DFT results

Calculations on HfMo4N5 [C2/m] with PBEsol yield an average of the 6 shortest interatomic distances from the Mo site of 2.189 Å.

Calculations on monoclinic Ti5MoC6 [C2/m] with PBEsol yield an average of the 6 shortest interatomic distances from the Mo site of 2.151 Å.

Calculations on monoclinic MoTi2NbN4 [P2/m] with PBEsol yield an average of the 6 shortest interatomic distances from the Mo site of 2.180 Å.

With PBE+D3(BJ), we obtain for Mo4Se7S [Cm] an average of the 6 shortest interatomic distances from the Mo site of 2.512 Å.

With PBE, we obtain for monoclinic WMoO4 [P2/c] an average of the 6 shortest interatomic distances from the Mo site of 2.040 Å.

Calculations on monoclinic VMoNbO6 [Cm] with PBE yield an average of the 6 shortest interatomic distances from the Mo site of 2.047 Å.

Calculations on monoclinic HfMoV2O8 [P2] with PBEsol yield an average of the 6 shortest interatomic distances from the Mo site of 1.965 Å.

Calculations on monoclinic TaMo5N6 [Cm] with PBE yield an average of the 6 shortest interatomic distances from the Mo site of 2.197 Å.

Calculations on monoclinic Mo2TiS6 [C2/m] with rev-vdW-DF2 yield an average of the 6 shortest interatomic distances from the Mo site of 2.444 Å.

With PBE, we obtain for monoclinic HfMoTi2O8 [P2] an average of the 6 shortest interatomic distances from the Mo site of 2.014 Å.

Calculations on monoclinic MgZnMo2O8 [P2] with PBE yield an average of the 6 shortest interatomic distances from the Mo site of 1.961 Å.

With PBE, we obtain for trigonal MoTi2N3 [P-3m1] (remark: doubtful) an average of the 6 shortest interatomic distances from the Mo site of 2.186 Å.

Calculations on monoclinic TaMoO4 [P21/c] with PBEsol yield an average of the 6 shortest interatomic distances from the Mo site of 2.024 Å.

With PBEsol, we obtain for monoclinic MoNb7N8 [P2/m] an average of the 6 shortest interatomic distances from the Mo site of 2.187 Å.

Calculations on monoclinic Mo4SeTe7 [Pm] with rVV10 yield an average of the 6 shortest interatomic distances from the Mo site of 2.741 Å.

Calculations on VMoTe4 [P2/m] with rVV10 (remark: doubtful) yield an average of the 6 shortest interatomic distances from the Mo site of 2.772 Å.

With PBE, we obtain for monoclinic MoNi3Ge2Si2 [Pm] an average of the 6 shortest interatomic distances from the Mo site of 2.540 Å.

Calculations on monoclinic Mo3WO8 [P2/m] with PBEsol yield an average of the 6 shortest interatomic distances from the Mo site of 2.010 Å.

Calculations on monoclinic Nb2WMoO8 [C2/m] with PBE yield an average of the 6 shortest interatomic distances from the Mo site of 2.050 Å.